DFT results

[r2SCAN+rVV10] ordered Sn0.5Ge0.5Te (Pmc2_1): formation energy from the elements = -0.13 eV per atom
[DFT-r2SCAN] Ca2La3N4 (C2/m): formation energy from the elements = -1.29 eV per atom